First-principles data

A pair made of a cadmium-on-gallium substitution and a magnesium-on-gallium substitution (CdGa–MgGa) in wurtzite GaN [P63mc] (lowest formation energy configuration for each q) was studied in DD-r2SCAN (remark: not checked against measurements), where its P_min (q = 0), lowest principal value of the elastic dipole tensor P_ij (P > 0 for expansion) equals 12.0 eV, its intermediate principal elastic dipole component, charge 0 (sign convention: positive = expansive) equals 15.2 eV and its P_1 in the 0 charge state (elastic dipole principal values ordered P_1 ≥ P_2 ≥ P_3, positive for dilatation of the crystal) equals 19.6 eV. Within DFT-HSE06, a pair made of a gallium-on-aluminum substitution and an oxygen vacancy (GaAl–VO) in corundum (Al2O3) (lowest formation energy configuration for each q) (remark: not checked against measurements) is found to have a lowest principal value of the defect elastic dipole, q = +2, Fermi energy at the valence-band maximum (expansion positive) of 4.0 eV, a middle eigenvalue of the elastic dipole tensor, charge state +2, E_F at the valence band maximum (positive for lattice expansion) of 5.3 eV and a largest principal elastic dipole component, q = +2, Fermi level referenced to and set at the VBM (positive sign for lattice dilation) of 20.6 eV. Within DFT-HSE06, a pair made of a carbon-on-oxygen substitution and a tungsten-on-hafnium substitution (CO–WHf) in monoclinic HfO2 (lowest formation energy configuration for each q) (remark: the supercell may bias an open shell's anisotropy; not checked against measurements) is found to have a lowest principal value of the defect elastic dipole, q = -1, Fermi energy at the valence-band maximum (expansion positive) of -4.4 eV, a middle eigenvalue of the elastic dipole tensor, charge state -1, E_F at the valence band maximum (positive for lattice expansion) of 4.1 eV and a largest principal elastic dipole component, q = -1, Fermi level referenced to and set at the VBM (positive sign for lattice dilation) of 8.0 eV. Within DFT-r2SCAN, interstitial Cu in wurtzite BeO [P63mc] (in the lowest form on its migration path) (remark: a rival form or path lies close; the supercell may bias an open shell's anisotropy; not checked against measurements) is found to have a P_min (q = 0), lowest principal value of the elastic dipole tensor P_ij (P > 0 for expansion) of 20.4 eV, an intermediate principal elastic dipole component, charge 0 (sign convention: positive = expansive) of 22.4 eV and a P_1 in the 0 charge state (elastic dipole principal values ordered P_1 ≥ P_2 ≥ P_3, positive for dilatation of the crystal) of 35.3 eV. Within DFT-PBEsol, a copper interstitial (Cu_i) in C-type Sc2O3 (most stable configuration on the diffusion path) (remark: a rival form or path lies close; the supercell may bias an open shell's anisotropy; not checked against measurements) is found to have a lowest principal value of the defect elastic dipole, q = +2, Fermi energy at the valence-band maximum (expansion positive) of 5.9 eV, a middle eigenvalue of the elastic dipole tensor, charge state +2, E_F at the valence band maximum (positive for lattice expansion) of 9.9 eV and a largest principal elastic dipole component, q = +2, Fermi level referenced to and set at the VBM (positive sign for lattice dilation) of 13.1 eV. Zn on In's site next to interstitial H in bixbyite In2O3 [Ia-3] (in its lowest form at each charge) was studied in DFT-HSE06 (remark: the supercell may bias an open shell's anisotropy; not checked against measurements), where its lowest principal value of the defect elastic dipole, q = +1, Fermi energy at the valence-band maximum (expansion positive) equals -1.8 eV, its middle eigenvalue of the elastic dipole tensor, charge state +1, E_F at the valence band maximum (positive for lattice expansion) equals 0.3 eV and its largest principal elastic dipole component, q = +1, Fermi level referenced to and set at the VBM (positive sign for lattice dilation) equals 3.6 eV. Interstitial Ti in rutile GeO2 [P42/mnm] (in the lowest form on its migration path) was studied in DFT-HSE06 (remark: not checked against measurements), where its lowest principal value of the defect elastic dipole, q = +2, Fermi energy at the valence-band maximum (expansion positive) equals 33.1 eV, its middle eigenvalue of the elastic dipole tensor, charge state +2, E_F at the valence band maximum (positive for lattice expansion) equals 46.1 eV and its largest principal elastic dipole component, q = +2, Fermi level referenced to and set at the VBM (positive sign for lattice dilation) equals 47.0 eV. A pair made of a calcium-on-yttrium substitution and a hafnium-on-yttrium substitution (CaY–HfY) in cubic Y2O3 (lowest formation energy configuration for each q) was studied in HSEsol (remark: the supercell may bias an open shell's anisotropy; not checked against measurements), where its lowest principal value of the defect elastic dipole, q = +1, Fermi energy at the valence-band maximum (expansion positive) equals -6.9 eV, its middle eigenvalue of the elastic dipole tensor, charge state +1, E_F at the valence band maximum (positive for lattice expansion) equals -3.9 eV and its largest principal elastic dipole component, q = +1, Fermi level referenced to and set at the VBM (positive sign for lattice dilation) equals -2.7 eV. A pair made of a sulfur-on-phosphorus substitution and an indium vacancy (SP–VIn) in ZB InP (lowest formation energy configuration for each q) was studied in DFT-HSE06, where its lowest principal value of the defect elastic dipole, q = -1, Fermi energy at the valence-band maximum (expansion positive) equals -8.3 eV, its middle eigenvalue of the elastic dipole tensor, charge state -1, E_F at the valence band maximum (positive for lattice expansion) equals -5.0 eV and its largest principal elastic dipole component, q = -1, Fermi level referenced to and set at the VBM (positive sign for lattice dilation) equals -3.2 eV. An indium-vacancy complex (InAg–VAg) in 3C-Ag (most stable configuration on the diffusion path) was studied in DFT-r2SCAN (remark: a rival form or path lies close; the same calculation in PBEsol missed its lab check), where its lowest eigenvalue of the elastic dipole tensor (positive for lattice expansion) equals -1.3 eV, its intermediate eigenvalue of the elastic dipole tensor (positive for lattice expansion) equals -1.1 eV and its largest principal value of the elastic dipole tensor (positive for lattice expansion) equals -0.7 eV. Within DD-r2SCAN, a pair made of antimony at a substitutional site and a nitrogen interstitial (Sb_Si–N_i) in diamond cubic Si [Fd-3m] (lowest formation energy configuration for each q) is found to have a lowest principal value of the defect elastic dipole, q = +2, Fermi energy at the valence-band maximum (expansion positive) of 0.1 eV, a middle eigenvalue of the elastic dipole tensor, charge state +2, E_F at the valence band maximum (positive for lattice expansion) of 13.4 eV and a largest principal elastic dipole component, q = +2, Fermi level referenced to and set at the VBM (positive sign for lattice dilation) of 21.3 eV. A magnesium-on-boron substitution (MgB) in c-BN (lowest formation energy configuration for each q) was studied in DD-r2SCAN (remark: not checked against measurements), where its P_min (q = 0), lowest principal value of the elastic dipole tensor P_ij (P > 0 for expansion) equals 22.0 eV, its intermediate principal elastic dipole component, charge 0 (sign convention: positive = expansive) equals 27.1 eV and its P_1 in the 0 charge state (elastic dipole principal values ordered P_1 ≥ P_2 ≥ P_3, positive for dilatation of the crystal) equals 27.1 eV. A pair made of a titanium-on-aluminum substitution and a zirconium-on-aluminum substitution (TiAl–ZrAl) in wurtzite AlN (lowest formation energy configuration for each q) was studied in DFT-HSE06 (remark: not checked against measurements), where its lowest principal value of the defect elastic dipole, q = +1, Fermi energy at the valence-band maximum (expansion positive) equals 13.1 eV, its middle eigenvalue of the elastic dipole tensor, charge state +1, E_F at the valence band maximum (positive for lattice expansion) equals 17.5 eV and its largest principal elastic dipole component, q = +1, Fermi level referenced to and set at the VBM (positive sign for lattice dilation) equals 19.1 eV. Zr on Si's site next to Zr on Si's site in α-quartz SiO2 [P3221] (in its lowest form at each charge) was studied in DFT-HSE06 (remark: the pair may not be bound; not checked against measurements), where its P_min (q = 0), lowest principal value of the elastic dipole tensor P_ij (P > 0 for expansion) equals 5.0 eV, its intermediate principal elastic dipole component, charge 0 (sign convention: positive = expansive) equals 5.3 eV and its P_1 in the 0 charge state (elastic dipole principal values ordered P_1 ≥ P_2 ≥ P_3, positive for dilatation of the crystal) equals 15.0 eV. Within DFT-HSE06, Ge on La's site next to interstitial O in hexagonal La2O3 [P-3m1] (in its lowest form at each charge) (remark: the supercell may bias an open shell's anisotropy; not checked against measurements) is found to have a lowest principal value of the defect elastic dipole, q = +2, Fermi energy at the valence-band maximum (expansion positive) of -2.2 eV, a middle eigenvalue of the elastic dipole tensor, charge state +2, E_F at the valence band maximum (positive for lattice expansion) of 3.4 eV and a largest principal elastic dipole component, q = +2, Fermi level referenced to and set at the VBM (positive sign for lattice dilation) of 14.2 eV. Nb on Si's site in zinc-blende SiGe [F-43m] (an ordered alloy, in its lowest form at each charge) was studied in DFT-r2SCAN (remark: not checked against measurements), where its P_min (q = 0), lowest principal value of the elastic dipole tensor P_ij (P > 0 for expansion) equals 4.9 eV, its intermediate principal elastic dipole component, charge 0 (sign convention: positive = expansive) equals 4.9 eV and its P_1 in the 0 charge state (elastic dipole principal values ordered P_1 ≥ P_2 ≥ P_3, positive for dilatation of the crystal) equals 7.5 eV.